Computed values

Calculations on Ge-doped GaSb (F-43m, 6.25% of Ga sites substituted, 1.1×10²¹ cm⁻³) (periodic array of neutral dopants, at the undoped r2SCAN+rVV10 lattice, no spin-orbit coupling) with TASK on r2SCAN geometries (remark: not checked against measurements) yield a Fermi level above the conduction band edge (undoped host with as many electrons in rigid bands) of 0.700 eV and a density of states at the Fermi level (undoped host with as many electrons in rigid bands) of 5.5e+21 per eV per cm³.
Calculations on anatase TiO2 (I41/amd) with Ta on 3.12% of the Ti sites (9.1×10²⁰ cm⁻³) (periodic array of neutral dopants, at the undoped r2SCAN lattice, no spin-orbit coupling) with r²SCAN (remark: not checked against measurements) yield a Fermi level above the conduction band edge of 0.318 eV.